First-principles data

Q: What does DFT-r2SCAN give for hexagonal NbMoNi6 (#187) (periodic 1/1 multilayer)?
A: The V/N is 11.8 Å³/atom.

Q: What does DFT-PBEsol give for orthorhombic Mo2Pd3Au3 (#59) (periodic 2/2 multilayer)?
A: The V/N is 15.5 Å³/atom.

Q: What does DFT-r2SCAN give for hexagonal Cu2SnSb (#187)?
A: The V/N is 19.0 Å³/atom.

Task: estimate the DFT-PBEsol result for Ta2Mo3W3 (Pmmm) (1 + 1 superlattice).
Answer: V/N 15.9 Å³/atom

Task: estimate the PET-OMat-S (machine-learned potential) result for triclinic CoIrNiPtCu6 (#1) (periodic 2/2 multilayer).
Answer: V/N 12.4 Å³/atom

Q: What does PET-OMat-S (machine-learned potential) give for trigonal Ti4Sn2CP (#164) (periodic 1/1 multilayer)?
A: The V/N is 16.5 Å³/atom.

Q: What does rev-vdW-DF2 give for rhombohedral CaTlSeBr (#160)?
A: The V/N is 31.2 Å³/atom.

Task: estimate the DFT-PBEsol result for rhombohedral Er2SbSe (#166).
Answer: V/N 26.5 Å³/atom

Task: estimate the DFT-PBEsol result for tetragonal W2Pt2AlCu (#99) (periodic 1/1 multilayer).
Answer: V/N 14.4 Å³/atom

Q: What does EAM (force field) give for rhombohedral TiCo2Al2 (#160) (remark: doubtful: it relaxed to a cell whose proportions differ from the given one's by over 8%)?
A: The V/N is 14.6 Å³/atom.

Task: estimate the DFT-HSE06 result for tetragonal LaPd2SbAs (#129).
Answer: V/N 21.1 Å³/atom

Task: estimate the DFT-r2SCAN result for AlB2-type niobium diboride (#191).
Answer: V/N 9.2 Å³/atom

Q: What does rigid-ion Morse (force field) give for tetragonal Ba2ZrTiO6 (#99) (periodic 2/2 multilayer)?
A: The V/N is 13.9 Å³/atom.

Task: estimate the DFT-HSE06 result for monoclinic Ca2Sn4Se3S3 (#10) (periodic 1/1 multilayer).
Answer: V/N 25.9 Å³/atom

Task: estimate the DFT-r2SCAN result for orthorhombic BaPt2Ag2Au (#66).
Answer: V/N 21.0 Å³/atom

Task: estimate the PET-OMAD-S (machine-learned potential) result for rhombohedral BiInAsP (#160) (periodic 2/2 multilayer).
Answer: V/N 23.4 Å³/atom

Task: estimate the DFT-PBEsol result for orthorhombic CsKAgF5 (#47) (periodic 1/1 multilayer).
Answer: V/N 19.8 Å³/atom

Task: estimate the DFT-HSE06 result for monoclinic Zn2Cd2SSeTe2 (#5) (periodic 1/1 multilayer).
Answer: V/N 27.9 Å³/atom

Task: estimate the DFT-r2SCAN result for tetragonal Zr2Ti2IrCu (#123) (periodic 1/1 multilayer).
Answer: V/N 17.3 Å³/atom

Q: What does DFT-PBEsol give for orthorhombic InGaPSb (#17)?
A: The V/N is 26.8 Å³/atom.

Q: What does DFT-HSE06 give for orthorhombic Cs2BaSrSb2 (#51) (periodic 2/2 multilayer)?
A: The V/N is 50.9 Å³/atom.

Q: What does MACE-MPA-0 (machine-learned potential) give for orthorhombic VRuCoPt (#47)?
A: The V/N is 13.3 Å³/atom.

Task: estimate the DFT-r2SCAN result for tetragonal Au3InBi2 (#139).
Answer: V/N 24.8 Å³/atom

Q: What does DFT-PBEsol give for orthorhombic PtAuAl (#67) (periodic 2/2 multilayer)?
A: The V/N is 15.3 Å³/atom.